DFT results

monoclinic SnGe3Se4 [Pm], uniaxially strained by +2% along [100] by rev-vdW-DF2 (remark: doubtful) -> harmonic average of the effective mass of holes over crystal directions 0.435 m₀
monoclinic Sn3GeO8 [P2] by DFT (PBEsol) (remark: doubtful) -> harmonic average of the effective mass of holes over crystal directions 2.401 m₀
orthorhombic W3MoSe6Te2 [Pmm2], uniaxial [001] strain of +2%, laterally clamped by PBE+D3(BJ) -> harmonic average of the effective mass of holes over crystal directions 0.986 m₀, E_strain 4.289 meV/atom, uniaxial tensile stress (negative in compression) 3.295 GPa
hexagonal scandium oxysulphide (Sc2O2S) [P63/mmc] by revPBE -> harmonic average of the effective mass of holes over crystal directions 0.919 m₀
La2ScAlO6 [R-3] by DFT (PBEsol) (remark: doubtful) -> harmonic average of the effective mass of holes over crystal directions 0.989 m₀
GaAlBN3 [Cm] by DFT-LDA -> harmonic average of the effective mass of holes over crystal directions 0.830 m₀
tetragonal Pb2HfTiO6 [P4mm], under biaxial strain of +2% in the (001) plane, other dimensions fixed by DFT (PBEsol) -> harmonic average of the effective mass of holes over crystal directions 0.567 m₀, E_strain 10.71 meV/atom, half-trace of the in-plane stress tensor (compression negative) 6.373 GPa
HfGeSi4N8 [Pm] by revPBE -> harmonic average of the effective mass of holes over crystal directions 1.289 m₀